Calculated properties

| formula | space group | theory | ρ$_{calc}$ [g cm⁻³] | ΔE vs. competing phases [meV per atom] | energy of cohesion [eV per atom] |
|---|---|---|---|---|---|
| Na5(CN2)2(N3) | I4/mmm | DFT-r2SCAN | 2.15 | -3 | 4.32 |